Computed values

Q: What does DFT-PBEsol give for a (11$\bar{2}$0)-oriented ordered Ga$_{0.75}$Al$_{0.25}$P$_{0.75}$As$_{0.25}$ surface [R3m] (7.8 Å slab)?
A: The IP is 5.4 eV.

Task: estimate the DFT (LDA) result for the $\mathrm{N_{O}}$ defect (site 2 of 3) in Ru$_{3}$PtO$_{8}$ [Cmmm] (12.5% N-doped) (remark: doubtful: the average over energy may be far from the value at the Fermi level itself, and can even change the other way).
Answer: electronic density of states near the Fermi level (within about 0.4 eV) 0.531 states/eV per atom

Q: What does DFT-PBEsol give for lithium metasilicate (Li$_{2}$SiO$_{3}$) [Cmc2$_{1}$]?
A: The formation enthalpy is -2.6 eV atom⁻¹.
Measurements on it find a formation enthalpy of -1649.5 kJ/mol (orthorhombic, 298.15 K).

Task: estimate the rVV10 result for ordered ScIn$_{0.5}$Ga$_{0.5}$O$_{3}$ [R3].
Answer: formation enthalpy -2.8 eV atom⁻¹